otherwise hydrogen-terminated Si(110) surface, band of the bend of GeH bonded to Ge and two Si (2 modes per cell) at the reacting site before the step Br* + H* → HBr(g) (at two bonded surface atoms (Ge-Br and Ge-H)), simulation cell of 1.3 nm² | r²SCAN+rVV10 (remark: not checked against measurements) | IR intensity per cell from the dynamic dipole normal to the surface: 1.1 km/mol
α-cristobalite SiO2(101) with 4.9 single silanols per nm², band of the symmetric C-H stretch of CH3 bonded to Si (2 modes per cell) at the reacting site after the step O-H* + SiMe3(NC4H8) → O-SiMe2(NC4H8)* + CH4, 1.6 nm² cell | r²SCAN+rVV10 (remark: not checked against measurements; the product may have lower forms) | IR intensity per cell from the dynamic dipole normal to the surface: 3.1 km/mol
β-Si3N4(0001) with 6.0 NH2 and 6.0 NH per nm², band of the rock of CH3 bonded to O (4 modes per cell) at the reacting site after the step N-H* + Si(nPr)(OMe)3 → N-Si(nPr)(OMe)2* + MeOH, 1.5 nm² cell | r²SCAN+rVV10 (remark: not checked against measurements; the product may have lower forms) | IR intensity per cell from the dynamic dipole normal to the surface: 10 km/mol